Formula  Symmetry  Functional  Hole mass (harmonic mean over directions) [m_e]
AlVO<sub>4</sub>  P2/c, No. 13  DFT (LDA)  0.940